At the r2SCAN meta-GGA level, Y3CuGa2 (Pnma) shows a 4p orbital population per Ga atom (occupied states) of 2.7 and a gallium 4p band centre (filled states only, Fermi level at zero) of -1.54 eV.
According to r2SCAN meta-GGA, Sr2Pd3AlSn4 (P-4m2, #115) has a 5p orbital population per Sn atom (occupied states) of 3.0 and a tin 5p band centre (filled states only, Fermi level at zero) of -2.80 eV.
At the r2SCAN meta-GGA level, MnScInS4 (Imma, #74) shows a 3d orbital population per Mn atom (occupied states) of 5.3, a manganese 3d band centre (filled states only, Fermi level at zero) of -2.93 eV, a 3d orbital population per Sc atom (occupied states) of 1.5, a 5s orbital population per In atom (occupied states) of 0.9, an indium 5s band centre (filled states only, Fermi level at zero) of -7.49 eV and a 5p orbital population per In atom (occupied states) of 1.5.
At the r2SCAN meta-GGA level, Cu4CoS4 (I-42m, #121) shows a 3d orbital population per Cu atom (occupied states) of 9.6, a copper 3d band centre (filled states only, Fermi level at zero) of -2.79 eV, a 3d orbital population per Co atom (occupied states) of 7.6, a cobalt 3d band centre (filled states only, Fermi level at zero) of -3.35 eV, a 3p orbital population per S atom (occupied states) of 4.9 and a sulfur 3p band centre (filled states only, Fermi level at zero) of -4.39 eV.
At the r2SCAN meta-GGA level, Bi2Mo3O12 (P21/c, #14) shows a 2p orbital population per O atom (occupied states) of 4.8 and a DOS-weighted average of E − E_VBM over occupied O 2p states of -2.61 eV.
According to r2SCAN meta-GGA, ThZr2Sn (Cmcm, #63) has a 5s orbital population per Sn atom (occupied states) of 1.3, a tin 5s band centre (filled states only, Fermi level at zero) of -7.40 eV, a 5p orbital population per Sn atom (occupied states) of 3.0 and a tin 5p band centre (filled states only, Fermi level at zero) of -2.07 eV.
According to r2SCAN+rVV10, C26H24N2O6 (P-1, #2) has a 2p orbital population per N atom (occupied states) of 2.3 and a DOS-weighted average of E − E_VBM over occupied N 2p states of -7.33 eV.
At the r2SCAN meta-GGA level, Ag2TaV2S6 (P-1, #2) shows a 4d orbital population per Ag atom (occupied states) of 9.8, a DOS-weighted average of E − E_VBM over occupied Ag 4d states of -4.20 eV, a 5d orbital population per Ta atom (occupied states) of 3.6, a 3d orbital population per V atom (occupied states) of 3.7, a DOS-weighted average of E − E_VBM over occupied V 3d states of -1.99 eV and a 3p orbital population per S atom (occupied states) of 4.7.
At the r2SCAN meta-GGA level, Sc2AgSn (Fm-3m) shows a 3d orbital population per Sc atom (occupied states) of 1.9, a scandium 3d band centre (filled states only, Fermi level at zero) of -1.78 eV, a 4d orbital population per Ag atom (occupied states) of 9.8, a silver 4d band centre (filled states only, Fermi level at zero) of -5.42 eV, a 5s orbital population per Sn atom (occupied states) of 1.4 and a tin 5s band centre (filled states only, Fermi level at zero) of -8.15 eV.
According to r2SCAN meta-GGA, La2Pd4AgGa3 (P-4m2, #115) has a 5d orbital population per La atom (occupied states) of 1.9, a lanthanum 5d band centre (filled states only, Fermi level at zero) of -2.50 eV, a 4f orbital population per La atom (occupied states) of 0.2, a lanthanum 4f band centre (filled states only, Fermi level at zero) of -1.93 eV, a 4d orbital population per Pd atom (occupied states) of 9.3 and a palladium 4d band centre (filled states only, Fermi level at zero) of -3.33 eV.
At the r2SCAN meta-GGA level, CsCl-type ZrOs shows a 4d orbital population per Zr atom (occupied states) of 3.0, a zirconium 4d band centre (filled states only, Fermi level at zero) of -3.20 eV, a 5d orbital population per Os atom (occupied states) of 7.0 and an osmium 5d band centre (filled states only, Fermi level at zero) of -2.93 eV.
At the r2SCAN meta-GGA level, La2TiRh3P4 (P-4m2, #115) shows a 4d orbital population per Rh atom (occupied states) of 8.3, a rhodium 4d band centre (filled states only, Fermi level at zero) of -3.12 eV, a 3p orbital population per P atom (occupied states) of 3.6 and a phosphorus 3p band centre (filled states only, Fermi level at zero) of -4.18 eV.
According to r2SCAN+rVV10, C28H40N4O4 (P-1) has a 2p orbital population per N atom (occupied states) of 3.3 and a DOS-weighted average of E − E_VBM over occupied N 2p states of -5.49 eV.
At the r2SCAN meta-GGA level, Ac3NpP2N8 (P-3m1) shows a 6d orbital population per Ac atom (occupied states) of 1.2, a DOS-weighted average of E − E_VBM over occupied Ac 6d states of -3.38 eV, a 5f orbital population per Ac atom (occupied states) of 0.4, a DOS-weighted average of E − E_VBM over occupied Ac 5f states of -2.86 eV, a 6d orbital population per Np atom (occupied states) of 1.8 and a DOS-weighted average of E − E_VBM over occupied Np 6d states of -4.81 eV.
According to r2SCAN meta-GGA, Mg2TiRh4In (P4/mmm, #123) has a 3d orbital population per Ti atom (occupied states) of 2.7, a titanium 3d band centre (filled states only, Fermi level at zero) of -2.62 eV, a 4d orbital population per Rh atom (occupied states) of 8.6, a rhodium 4d band centre (filled states only, Fermi level at zero) of -2.47 eV, a 5s orbital population per In atom (occupied states) of 1.2 and an indium 5s band centre (filled states only, Fermi level at zero) of -6.53 eV.
According to r2SCAN meta-GGA, LaCo9Si4 (I4/mcm) has a 5d orbital population per La atom (occupied states) of 2.4, a lanthanum 5d band centre (filled states only, Fermi level at zero) of -3.12 eV, a 4f orbital population per La atom (occupied states) of 0.2, a lanthanum 4f band centre (filled states only, Fermi level at zero) of -1.95 eV, a 3d orbital population per Co atom (occupied states) of 7.9 and a cobalt 3d band centre (filled states only, Fermi level at zero) of -2.36 eV.
At the r2SCAN+U level, RbSrVF6 (Imma, #74) shows a 4p orbital population per Rb atom (occupied states) of 6.0, a DOS-weighted average of E − E_VBM over occupied Rb 4p states of -9.51 eV, a 3d orbital population per V atom (occupied states) of 2.9, a DOS-weighted average of E − E_VBM over occupied V 3d states of -2.23 eV, a 2p orbital population per F atom (occupied states) of 5.7 and a DOS-weighted average of E − E_VBM over occupied F 2p states of -4.31 eV.
According to r2SCAN meta-GGA, CaCoRhSi2 (I-4m2) has a 3d orbital population per Co atom (occupied states) of 8.0, a cobalt 3d band centre (filled states only, Fermi level at zero) of -1.81 eV, a 4d orbital population per Rh atom (occupied states) of 8.5, a rhodium 4d band centre (filled states only, Fermi level at zero) of -3.55 eV, a 3p orbital population per Si atom (occupied states) of 3.1 and a silicon 3p band centre (filled states only, Fermi level at zero) of -3.60 eV.
According to r2SCAN meta-GGA, Ba3PdAu (Amm2, #38) has a 5p orbital population per Ba atom (occupied states) of 6.0, a barium 5p band centre (filled states only, Fermi level at zero) of -14.32 eV, a 4d orbital population per Pd atom (occupied states) of 9.7, a palladium 4d band centre (filled states only, Fermi level at zero) of -2.92 eV, a 5d orbital population per Au atom (occupied states) of 9.9 and a gold 5d band centre (filled states only, Fermi level at zero) of -4.48 eV.
At the r2SCAN+rVV10 level, Ag2BrClF (C2/m, #12) shows a 4d orbital population per Ag atom (occupied states) of 9.7, a silver 4d band centre (filled states only, Fermi level at zero) of -2.66 eV, a 4p orbital population per Br atom (occupied states) of 5.4, a bromine 4p band centre (filled states only, Fermi level at zero) of -2.76 eV, a 3p orbital population per Cl atom (occupied states) of 5.5 and a chlorine 3p band centre (filled states only, Fermi level at zero) of -2.95 eV.
According to r2SCAN meta-GGA, HfNbRh6 (P4/mmm) has a 5d orbital population per Hf atom (occupied states) of 2.9, a hafnium 5d band centre (filled states only, Fermi level at zero) of -3.01 eV, a 4d orbital population per Nb atom (occupied states) of 4.0, a niobium 4d band centre (filled states only, Fermi level at zero) of -3.09 eV, a 4d orbital population per Rh atom (occupied states) of 8.2 and a rhodium 4d band centre (filled states only, Fermi level at zero) of -2.82 eV.
At the r2SCAN+rVV10 level, Li2ThSb2 (P-3m1, #164) shows a 6d orbital population per Th atom (occupied states) of 2.5, a 5f orbital population per Th atom (occupied states) of 0.5, a DOS-weighted average of E − E_VBM over occupied Th 5f states of -0.96 eV, a 5s orbital population per Sb atom (occupied states) of 1.6, a DOS-weighted average of E − E_VBM over occupied Sb 5s states of -8.48 eV and a 5p orbital population per Sb atom (occupied states) of 4.1.
At the r2SCAN+rVV10 level, NaAgSnCl4 (Imma, #74) shows a 4d orbital population per Ag atom (occupied states) of 9.9, a DOS-weighted average of E − E_VBM over occupied Ag 4d states of -2.00 eV, a 5s orbital population per Sn atom (occupied states) of 2.0, a DOS-weighted average of E − E_VBM over occupied Sn 5s states of -4.65 eV, a 5p orbital population per Sn atom (occupied states) of 1.3 and a 3p orbital population per Cl atom (occupied states) of 5.6.
According to r2SCAN+U, Al2MoF9 (P-3m1) has a 3p orbital population per Al atom (occupied states) of 0.5, a DOS-weighted average of E − E_VBM over occupied Al 3p states of -6.22 eV, a 4d orbital population per Mo atom (occupied states) of 3.8, a DOS-weighted average of E − E_VBM over occupied Mo 4d states of -2.42 eV, a 2p orbital population per F atom (occupied states) of 5.7 and a DOS-weighted average of E − E_VBM over occupied F 2p states of -4.68 eV.